Cu2SbPS6 [Cm] / r2SCAN meta-GGA (remark: doubtful: the cell and its end members may not have kept one structure) / energy of mixing from CuPS3 and CuSbS3 in the C2/m structure 3.785 meV/atom